Simulation summary

rocksalt-structured AlN with 4.17% of its cation sites taken by Mg and 2.08% by V, unstressed, disorder represented by a single Al₄₅Mg₂VN₄₈ quasirandom cell; r2SCAN+rVV10 (remark: the same calculation in HSE06 missed its lab check); computed band gap (counting any defect levels) 0.77 eV
Gd-doped m-ZrO₂ (P21/c), 6.25 cat% Gd, with 1.56% compensating O vacancies, epitaxial constraint: polar phase (001), biaxial strain -1%, orientation of lowest energy for this phase, 1 SQS, Zr₃₀Gd₂O₆₃; HSE06 on r2SCAN+rVV10 geometries (remark: not checked against measurements; 4f levels left out); computed band gap (counting any defect levels) 5.25 eV
8-formula-unit BaTiO₃ perovskite supercell with 1 Si substituted for Ti, stress-free, space group Cm; HSE06 on r2SCAN+rVV10 geometries (remark: not checked against measurements; functionals give different space groups); computed band gap 3.39 eV
Hf₀.₅Zr₀.₅O₂ (polar orthorhombic, No. 29) doped with Ga and Ta on 3.12% and 3.12% of the cation sites respectively, unstressed, disorder represented by a single Hf₁₅Zr₁₅GaTaO₆₄ quasirandom cell; LDA (remark: not checked against measurements); computed band gap (counting any defect levels) 3.66 eV